DFT results

r2SCAN + T-matrix and Boltzmann transport run on α-Al2O3, C-for-O substitution, direction-averaged, q = -2, n_def = 1e20 cm⁻³, carrier-phonon scattering not included (remark: this method missed its lab check on dopants that give free carriers; the change in the bonds probably reaches beyond the atoms calculated) finished: lattice thermal conductivity κL at 300 K in the mass-only approximation for defect scattering = 39.4 W m⁻¹ K⁻¹
r2SCAN + T-matrix and Boltzmann transport run on 4H-SiC (P63mc, no. 186), Cu-for-Si substitution, 4H structure, hexagonal Si lattice site, charge-neutral, spin moment 3 μB, orientation-averaged (remark: this method missed its lab check; leaves out scattering by the defect's spin or reorientation) finished: lattice thermal conductivity at 300 K for a defect concentration of 1 × 10¹⁷ cm⁻³ = 427 W m⁻¹ K⁻¹, κph (T = 300 K, n_def = 1 × 10¹⁸ cm⁻³) = 411 W m⁻¹ K⁻¹, lattice thermal conductivity at 300 K for a defect concentration of 1 × 10¹⁹ cm⁻³ = 340 W m⁻¹ K⁻¹, κph (T = 300 K, N_def = 1 × 10²⁰ cm⁻³) = 197 W m⁻¹ K⁻¹
r2SCAN + T-matrix and Boltzmann transport run on diamond (C), Cl interstitial, defects of charge +1, ignoring scattering from mobile carriers (remark: this method missed its lab check on dopants that give free carriers; rough, as it's largely extrapolated to long waves) finished: lattice thermal conductivity at 300 K for a defect concentration of 1 × 10²¹ cm⁻³ = 140 W m⁻¹ K⁻¹
HSE06 (partly with r2SCAN force constants) + T-matrix and Boltzmann transport run on wurtzite AlN, Cd-for-Al substitution, direction-averaged, q = -1, n_def = 1e20 cm⁻³, carrier-phonon scattering not included (remark: the same calculation in r2SCAN missed its lab check on dopants that give free carriers; the defect's scattering is probably a little low; from a small supercell, whose images affect the defect strongly) finished: κL (300 K, boundary MFP 20 nm) = 29.0 W m⁻¹ K⁻¹, κL (300 K, boundary MFP 100 nm) = 59.8 W m⁻¹ K⁻¹, κL (300 K, boundary MFP 1000 nm) = 90.5 W m⁻¹ K⁻¹
HSE06 (partly with r2SCAN force constants) + T-matrix and Boltzmann transport run on ZnInGaO4 (R3m), Si on Ga's site, ordered model, charge +1, no free-carrier scattering, 1e20 defects/cm³ (remark: the same calculation in r2SCAN missed its lab check on dopants that give free carriers; the defect's scattering is probably a little low; the real, disordered material conducts heat much less well) finished: 300 K lattice thermal conductivity k⊥c = 26.6 W m⁻¹ K⁻¹, phonon thermal conductivity parallel to the c-axis at T = 300 K = 19.0 W m⁻¹ K⁻¹
PBEsol (partly with r2SCAN force constants) + T-matrix and Boltzmann transport run on zinc blende Ge0.5Si0.5, Ca-for-Si substitution, ordered approximant, charge state q = -2, with Ca off-centering, electron–phonon scattering not included (remark: the same calculation in r2SCAN missed its lab check on dopants that give free carriers; from a small supercell, whose images affect the defect strongly; the real, disordered material conducts heat much less well; rough, as an atom is too loosely held to be harmonic) finished: lattice thermal conductivity at 300 K for a defect concentration of 1 × 10¹⁷ cm⁻³ = 107 W m⁻¹ K⁻¹, κph (T = 300 K, n_def = 1 × 10¹⁸ cm⁻³) = 98.1 W m⁻¹ K⁻¹, lattice thermal conductivity at 300 K for a defect concentration of 1 × 10¹⁹ cm⁻³ = 66.8 W m⁻¹ K⁻¹, κph (T = 300 K, N_def = 1 × 10²⁰ cm⁻³) = 29.3 W m⁻¹ K⁻¹
HSE06 (partly with r2SCAN force constants) + T-matrix and Boltzmann transport run on B1 MgO, H-for-O substitution, net charge +1 per defect, number density 1 x 10^20/cm^3, scattering by free charge carriers excluded (remark: the same calculation in r2SCAN missed its lab check on dopants that give free carriers; the defect's scattering is probably a little low) finished: LTC at 300 K with the defect modelled solely by changes in interatomic force constants = 49.2 W m⁻¹ K⁻¹
HSE06 (partly with r2SCAN force constants) + T-matrix and Boltzmann transport run on zinc blende AlAs, vacancy on the As sublattice, defects of charge +3, ignoring scattering from mobile carriers (remark: the same calculation in r2SCAN missed its lab check on dopants that give free carriers; the defect's scattering is probably a little low; a lower structure may have been missed; this charge state may not be the stable one) finished: lattice thermal conductivity at 300 K for a defect concentration of 1 × 10¹⁷ cm⁻³ = 99.3 W m⁻¹ K⁻¹, κph (T = 300 K, n_def = 1 × 10¹⁸ cm⁻³) = 92.7 W m⁻¹ K⁻¹, lattice thermal conductivity at 300 K for a defect concentration of 1 × 10¹⁹ cm⁻³ = 60.7 W m⁻¹ K⁻¹, κph (T = 300 K, N_def = 1 × 10²⁰ cm⁻³) = 21.8 W m⁻¹ K⁻¹, lattice thermal conductivity at 300 K for a defect concentration of 1 × 10²¹ cm⁻³ = 6.73 W m⁻¹ K⁻¹
PBEsol (partly with r2SCAN force constants) + T-matrix and Boltzmann transport run on wurtzite ZnO, vacancy on the O sublattice, defects of charge +2, no scattering by free electrons or holes, mean over crystal directions (remark: the same calculation in r2SCAN missed its lab check on dopants that give free carriers; the defect's scattering is probably a little low; a lower structure may have been missed; this charge state may not be the stable one) finished: lattice thermal conductivity at 300 K for a defect concentration of 1 × 10¹⁷ cm⁻³ = 46.3 W m⁻¹ K⁻¹, κph (T = 300 K, n_def = 1 × 10¹⁸ cm⁻³) = 45.6 W m⁻¹ K⁻¹, lattice thermal conductivity at 300 K for a defect concentration of 1 × 10¹⁹ cm⁻³ = 41.0 W m⁻¹ K⁻¹, κph (T = 300 K, N_def = 1 × 10²⁰ cm⁻³) = 26.6 W m⁻¹ K⁻¹, lattice thermal conductivity at 300 K for a defect concentration of 1 × 10²¹ cm⁻³ = 10.4 W m⁻¹ K⁻¹
PBEsol (partly with r2SCAN force constants) + T-matrix and Boltzmann transport run on diamond-cubic Ge, substitutional S dopant, 1 × 10²⁰ cm⁻³ defects in the +1 charge state, 1 unpaired electron each, excluding scattering by free carriers (remark: the same calculation in r2SCAN missed its lab check on dopants that give free carriers; leaves out scattering by the defect's spin or reorientation; from a small supercell, whose images affect the defect strongly; the host's gap nearly or wholly closes in this functional; sensitive to a small gap between the defect's levels) finished: lattice thermal conductivity κL at 300 K in the mass-only approximation for defect scattering = 46.4 W m⁻¹ K⁻¹, LTC at 300 K with the defect modelled solely by changes in interatomic force constants = 32.5 W m⁻¹ K⁻¹
HSE06 (partly with r2SCAN force constants) + T-matrix and Boltzmann transport run on α-Ga2O3 (R-3c), Zr on Ga's site, charge +1, no free-carrier scattering, 1e20 defects/cm³ (remark: the same calculation in r2SCAN missed its lab check on dopants that give free carriers; the defect's scattering is probably a little low) finished: 300 K lattice thermal conductivity k⊥c = 13.4 W m⁻¹ K⁻¹, phonon thermal conductivity parallel to the c-axis at T = 300 K = 14.5 W m⁻¹ K⁻¹
r2SCAN + T-matrix and Boltzmann transport run on zinc blende InP, B-for-In substitution, charge state 0, 1×10²⁰ defects per cm³ (remark: this method missed its lab check) finished: κL (300 K, boundary MFP 20 nm) = 3.56 W m⁻¹ K⁻¹, κL (300 K, boundary MFP 100 nm) = 7.55 W m⁻¹ K⁻¹, κL (300 K, boundary MFP 1000 nm) = 15.2 W m⁻¹ K⁻¹
r2SCAN + T-matrix and Boltzmann transport run on cubic BAs (F-43m), Fe on B's site, neutral, 1 unpaired electron (remark: this method missed its lab check; leaves out scattering by the defect's spin or reorientation; rough, as its spin state depends on the k-points) finished: lattice thermal conductivity at 300 K for a defect concentration of 1 × 10¹⁷ cm⁻³ = 1410 W m⁻¹ K⁻¹, κph (T = 300 K, n_def = 1 × 10¹⁸ cm⁻³) = 1120 W m⁻¹ K⁻¹, lattice thermal conductivity at 300 K for a defect concentration of 1 × 10¹⁹ cm⁻³ = 427 W m⁻¹ K⁻¹, κph (T = 300 K, N_def = 1 × 10²⁰ cm⁻³) = 80.9 W m⁻¹ K⁻¹